First-principles data

With RPBE-D3//r2SCAN+rVV10, we obtain for iPrOH adsorbed on amorphous Al2O3 with 7.2 OH per nm² (0.90 intact molecules per nm²) (remark: not checked against measurements; one small patch, and a learned potential made the glass; the surface is metastable, as it has a lower form) an E_slab+ads − E_slab − E_ads,free of -1.08 eV.

Calculations on SiCl4 on amorphous SiO2 with 4.1 Si-CH3 groups/nm² (0.69 intact molecules per nm²) with RPA+rSE@PBEsol//r2SCAN+rVV10 (remark: not checked against measurements; one small patch, and a learned potential made the glass; at best metastable, as a reacted form is lower in r2SCAN+rVV10) yield an E_slab+ads − E_slab − E_ads,free of -0.39 eV.